Formula & Symmetry & System & Functional & Remark & Result & measured \\
\hline
A15 Nb3Ge & Pm-3n & - & LDA & doubtful & N(E) within ~0.4 eV of E$_F$ 1.021 states/eV per atom & - \\
NaCl-type NaBr(1 1 0) & - & 12.5 Å thin film & PBE & - & ionization potential (IP) 5.97 eV & - \\
CrNaS$_2$(11$\bar{2}$0) & P$\bar{3}$m1, trigonal & 7.0 Å thin film & PBEsol & - & ionization potential (IP) 4.11 eV & - \\
Ba2SrNb3O9 & P-3m1 & - & r²SCAN & doubtful: it includes the strain energy of another functional's geometry & ΔH$_{mix}$ relative to SrNbO$_3$ (Pm$\bar{3}$m) and BaNbO$_3$ (Pm$\bar{3}$m) 2.621 meV/atom & - \\
SnGeSi(11$\bar{2}$0) & P3m1, trigonal & hydrogen-terminated film, 6.2 Å thick & optB86b-vdW & - & E$_{vac}$ − E$_{CBM}$ 3.49 eV & - \\
W2MoN3 & P-6m2 & neutral Mo vacancy, 24-atom cell & PBE & - & N(E) within ~0.4 eV of E$_F$ 0.453 states/eV per atom & - \\
HPbOBr(1 0 0) & Pnma, orthorhombic & 7.3 Å thin film & r²SCAN & - & surface energy γ 0.36 J m⁻² & - \\
Pb$_2$GeSiO$_8$ & Pmmm, orthorhombic & - & PBEsol & - & ΔH$_f$ -1.31 eV per atom & - \\
white tin (Sn) & - & - & PBEsol & - & lattice parameter along the a axis 5.822 angstrom; lattice parameter c 3.161 angstrom; D$_{calc}$ 7.357 g cm⁻³; mean nearest-neighbour distance 3.017 angstrom; average distance d$_{avg}$ from Sn to the 6 nearest atoms 3.065 angstrom & a = 5.832, c = 3.182 Å (tetragonal, powder, 298 K, X-ray diffraction), density 7.3 g/cm³ (A5, 298 K) \\
MoW$_2$NbSe$_8$ & P$\bar{6}$m2, hexagonal & Se$_{W}$[0] defect, supercell size: 36 atoms & r²SCAN+D3(BJ) & - & average outward relaxation of the first-neighbor shell around the defect 0.138 angstrom; largest displacement of a host atom 0.205 angstrom & - \\
β-GaN(1 1 0) & - & 6.4 Å thin film & PBE0@PBE & - & theoretical band gap E$_g$ 3.33 eV & bulk GaN (sphalerite, F-43m): band gap 3.27 eV \\
SnHfO$_4$(0 0 1) & P2/c, monoclinic & 5.3 Å thin film & PBE & - & surface energy γ 1.20 J m⁻² & - \\
NiAs-type CrTe(10$\bar{1}$0) & P6$_3$/mmc, hexagonal & 14.0 Å thin film & LDA & doubtful: it includes the strain energy of another functional's geometry & surface energy γ 0.78 J m⁻² & - \\
CdMgTe$_2$ & P3m1, trigonal & Bi$_{Te}$ defect (next to 3 Cd and 1 Mg), 1/18 substitution & PET-OMat-S (machine-learned potential) & - & substitution energy 1.72 eV & - \\
Na$_4$BrF$_3$ & Pm$\bar{3}$m, cubic & - & PET-MAD-S 1.6 (machine-learned potential) & - & ΔH$_f$ -2.48 eV per atom & - \\
Y$_2$Te$_5$ & P2$_1$/m, monoclinic & P$_{Te}$ defect (site 4 of 5), 1/20 substitution & PBE+D3(BJ) & - & N(E) within ~0.4 eV of E$_F$ 0.269 states/eV per atom & - \\